First-principles data

Formula, Symmetry, Case, Functional, Remark, Result, measured
stannite Cu₂HgSnSe₄, -, "In atom occupying a Sn lattice site (In(Sn)), 1 of 5 replaced", N12, -, substitution energy -0.02 eV, -
BaNiSn, P213, "(110) surface, 9.7 Å film", HSE06, doubtful: it includes the strain energy of another functional's geometry, surface energy per unit area 0.70 J/m², -
Sr₂AgGe₂, No. 12, "(001) face, slab thickness = 9.8 Å", r2SCAN, -, average DOS within approximately ±0.2 eV of the Fermi level 0.680 states/eV per atom, -
Ba₂SmCu₃O₆, No. 123, "(101) face, slab thickness = 3.7 Å", PBEsol, -, average nearest-neighbour interatomic distance 2.000 Å; distance between the top and bottom atomic planes of the slab 2.384 Å; min. internuclear distance 1.738 Å, -
pyrite-type GeN₂, No. 205, "(001) face, slab thickness = 4.7 Å", HISS, doubtful: it includes the strain energy of another functional's geometry, surface energy per unit area 1.93 J/m², -
WTi3O8, Immm, "(010) surface, 9.8 Å film", HSE06, -, net spin moment 0.17 μ_B/atom, -
Ba₂As, No. 225, "neutral As monovacancy (V(As)), 24-atom supercell", HSE06, -, average DOS within approximately ±0.4 eV of the Fermi level 0.652 states/eV per atom, -
Zr₆AgGa, No. 200, -, PET-MAD-S 1.6 (machine-learned potential), -, mean atomic volume 21.1 Å³ per atom, -
monoclinic arsenic(III) telluride, -, "Cr atom occupying a Te lattice site (Cr(Te)) (site 3 of 3), 1 of 18 replaced", PBEsol, "doubtful: the moment doesn't fit the electron count, so bands are partly filled on this k-mesh", total spin magnetic moment of the cell 2.913 μ_B; maximum local spin moment 3.219 μ_B, -
Ag₂CuSbS₄, No. 121, "Cl atom occupying a S lattice site (Cl(S)), 1 of 16 replaced", HSE06, -, substitution energy -0.18 eV, -
Cu₂GaAlTe₄, No. 121, "Pb atom occupying a Cu lattice site (Pb(Cu)), 1 of 8 replaced", r2SCAN, -, calculated HOMO-LUMO energy gap ΔE_HL 0.000 eV, -
BaSc₂S₃, No. 164, "(112̄0) face, slab thickness = 3.8 Å", optB88-vdW, -, surface energy per unit area 0.78 J/m², -
Lu₂Pt, No. 62, "(001) face, slab thickness = 12.7 Å", vdW-DF-C09, doubtful: it includes the strain energy of another functional's geometry, surface energy per unit area 1.53 J/m², -
TmAgSe₂, No. 19, -, PBEsol, -, a-axis length 4.179 Å; unit-cell edge length b 6.564 Å; lattice constant c 13.64 Å; theoretical density 7.718 g/cm³; average nearest-neighbour interatomic distance 2.681 Å; min. internuclear distance 2.630 Å, "density 7.35 g/cm³ (orthorhombic, AgErSe2 type, X-ray density)"
Al₅P₃Sb₂, No. 44, -, PBEsol, doubtful, electron effective mass 0.33 m_e, -
SrPtZn, No. 194, -, PET-OMat-S (machine-learned potential), without LO-TO splitting, highest Γ-point phonon frequency 192 cm^-1, -